SnMgNa2 in P63/mmc by DFT-r2SCAN → energy of formation -0.28 eV/atom
Pt4Pa3Y in P-1 by DFT-r2SCAN → bulk modulus 129 GPa
NbTiTe4 in Cmcm by r2SCAN+D4 → energy of formation -0.65 eV/atom
Cu3Ge in P63/mmc by DFT-r2SCAN → shear modulus 51 GPa, Young's modulus 137 GPa
AlCd2Ti3 in P4mm by DFT-r2SCAN → bulk modulus 97 GPa
melilite-type MgBa2Ge2O7 by r2SCAN+rVV10 → energy of formation -2.65 eV/atom
(321) Pd3Y4 surface in I-43d by DFT-r2SCAN → surface energy 1.11 J/m2
Sc2IF5 in P4/mmm by DFT-r2SCAN → volume 19.9 Å³/atom
BeIr3FeMg in P3m1 by DFT-r2SCAN → volume 12.9 Å³/atom
α-Li2Te2O5 by DFT-r2SCAN → shear modulus 21 GPa, Young's modulus 50 GPa
FeW4(N3)23NBr in P1 by r2SCAN+rVV10 → shear modulus 5 GPa, Young's modulus 13 GPa
(22-43) C40 TaSi2 surface by DFT-r2SCAN → surface energy 2.23 J/m2
Ga7Zn18Mg8Li7O40 in P1 by DFT-r2SCAN → volume 11.5 Å³/atom
ZrBaN2 in P4/nmm by r2SCANh → volume 18.2 Å³/atom
IrP3O9 in Cc by DFT-r2SCAN → bulk modulus 66 GPa
TaCN3 in R-3c by DFT-r2SCAN → net moment 0.00 μB/atom
ScAsS in Pnma by DFT-r2SCAN → net moment 0.00 μB/atom
CsIrO3 in P63/mmc by DFT-r2SCAN → bulk modulus 39 GPa
Y2Ru3Ge5 in P4/mnc by DFT-r2SCAN → mean energy of a set of vacancies 1.32 eV
La4O4TeSe in P4/mmm by DFT-r2SCAN → energy of formation -3.34 eV/atom
TcDyNa2O6 in P21/c by DFT-r2SCAN → energy of formation -2.20 eV/atom
Ta3Ti13N16 in Pm-3m by DFT-r2SCAN → net moment 0.00 μB/atom
Ni2Lu2O7 in Imma by r2SCAN+U → net moment 0.00 μB/atom
V8O15 in C2/m by DFT-r2SCAN → density 4.25 g/cm³, energy above competing phases 93 meV/atom, cohesive energy 6.04 eV/atom, states at Fermi level 0.25 per eV per atom